{"compound": "bare TiN(100)", "system": "reaction [C4H9S]* + W(CO)6 → [C4H9S]W(CO)5* + CO at a full inhibitor layer of butanethiol (bound by BuSH → C4H9S* + ½ H2; 5.6 per nm²), 1.78 nm² cell, gas at 10 Pa", "method": "transition-state theory on r2SCAN+rVV10", "remark": "not checked against measurements; from a constrained structure, not a true saddle; the reference layer relaxed to a lower form; with estimated vibrations", "log10 of the fraction of impinging molecules that react at 250 °C": -51.7}
{"compound": "amorphous Al2O3 surface with an OH density of 7.2 nm⁻²", "system": "reaction [C6H6N]* + Mo(NtBu)2(NMe2)2 → NMe2* + [C6H6N]Mo(NtBu)2(NMe2) (Mo(NtBu)2(NMe2)2 = bis(tert-butylimido)bis(dimethylamido)molybdenum) at a full inhibitor layer of aniline (bound by aniline + OH* → C6H6N* + H2O; 4.5 per nm²), 1.11 nm² slab cell, gas phase at 10 Pa", "method": "transition-state theory on HSE06-D3(BJ)//r2SCAN+rVV10", "remark": "not checked against measurements; a higher saddle may lie on the way; a surface atom is drawn up, over an unknown barrier; an inhibitor lifts off the surface, over an unknown barrier; from a constrained structure, not a true saddle; includes a rearrangement of the surface; one patch of a glass that a learned potential made; the slab has a lower form; the top may be a constrained point on the way into the layer; with estimated vibrations", "log10 of the fraction of impinging molecules that react at 250 °C": -36.2}
{"compound": "W (110), bare", "system": "reaction MoCl5 → MoCl4* + Cl* at a full inhibitor layer of 2,2,6,6-tetramethyl-3,5-heptanedione (enol) (bound by Hthd → C11H19O2* + ½ H2; 1.3 per nm²), less one molecule per cell,, 1.48 nm² slab cell, gas phase at 10 Pa", "method": "transition-state theory on rev-vdW-DF2//r2SCAN+rVV10", "remark": "not checked against measurements; an unconfirmed saddle; with estimated vibrations", "log10 of the fraction of impinging molecules that react at 400 °C": 0.0}
{"compound": "amorphous SiO2 surface with an OH density of 4.1 nm⁻²", "system": "reaction [C4H9O3P]H* + HfCp(NMe2)3 → [C4H9O3P]Hf(C5H5)(NMe2)2* + HNMe2 (HfCp(NMe2)3 = (cyclopentadienyl)tris(dimethylamido)hafnium) at a full inhibitor layer of butylphosphonic acid (bound by BuPO3H2 + OH* → PC4H10O3* + H2O; 3.4 per nm²), less one molecule per cell,, 1.45 nm² slab cell, gas phase at 10 Pa", "method": "transition-state theory on HSE06-D3(BJ)//r2SCAN+rVV10", "remark": "not checked against measurements; an upper limit; one patch of a glass that a learned potential made; the slab has a lower form; with estimated vibrations", "log10 of the fraction of impinging molecules that react at 250 °C": 0.0}
{"compound": "Mo (110), bare", "system": "reaction MoO2Cl2 → MoO2Cl* + Cl* at a full inhibitor layer of benzaldehyde (bound by benzaldehyde → C7H5O* + ½ H2; 2.0 per nm²), less one molecule per cell,, 1.54 nm² slab cell, gas phase at 10 Pa", "method": "transition-state theory on optB88-vdW//r2SCAN+rVV10", "remark": "not checked against measurements; an upper limit; with estimated vibrations", "log10 of the fraction of impinging molecules that react at 400 °C": 0.0}
{"compound": "gas-phase ligand exchange Rh(C2H4)2Cp + Al(CH3)3 → Rh(C2H4)2(CH3) + Al(CH3)2Cp", "method": "transition-state theory with Eckart tunneling on ωB97M-V//ωB97X-D3(BJ)", "remark": "not checked against measurements", "decadic logarithm of the fraction of reactive collisions in the infinite-pressure limit at 100 °C": -19.1, "decadic logarithm of the fraction of reactive collisions in the infinite-pressure limit at 200 °C": -16.6, "decadic logarithm of the fraction of reactive collisions in the infinite-pressure limit at 300 °C": -14.9, "decadic logarithm of the fraction of reactive collisions in the infinite-pressure limit at 400 °C": -13.7}
{"compound": "gas-phase addition of H2O to RuO4 to form RuO3(OH)2", "method": "transition-state theory with Eckart tunneling on ωB97M-V//ωB97X-D3(BJ)", "remark": "not checked against measurements; may be far slower at low pressure", "decadic logarithm of the fraction of reactive collisions in the infinite-pressure limit at 100 °C": -22.1, "decadic logarithm of the fraction of reactive collisions in the infinite-pressure limit at 200 °C": -18.2, "decadic logarithm of the fraction of reactive collisions in the infinite-pressure limit at 300 °C": -15.7, "decadic logarithm of the fraction of reactive collisions in the infinite-pressure limit at 400 °C": -13.8}
{"compound": "amorphous Si3N4 with 4.3 NH2 and 4.3 NH per nm²", "system": "reaction N-H* + TaCl5 → N-TaCl4* + HCl, 1.16 nm² cell, gas at 10 Pa", "method": "transition-state theory on ωB97M-V//r2SCAN+rVV10", "remark": "r2SCAN+rVV10 missed its lab check on sticking probabilities; its edge-sharing tetrahedra may be unusually reactive; one patch of a glass that a learned potential made; the slab has a lower form", "log10 of the fraction of impinging molecules that react at 250 °C": 0.0}